Calculations on the gas-phase dissociation InBr3(py)⁺ → InBr2(py)⁺ + Br (py: pyridine) with ωB97M-V//ωB97X-D3(BJ) (remark: not checked against measurements) yield a dissociation energy at 0 K of 0.70 eV.